{"formula": "SiF2I2 adsorbed on Si-terminated IrSi(011) (axes b < a < c)", "xc": "rev-vdW-DF2", "d_F–Si of the adsorbed species [Å]": 1.59, "d_Si–I of the adsorbed species [Å]": 2.44}
{"formula": "SiFI3 on Si-terminated hexagonal MoSi2(10-11)", "xc": "rev-vdW-DF2", "d_F–Si of the adsorbed species [Å]": 1.60, "d_max(Si-I) within the adsorbate [Å]": 2.46}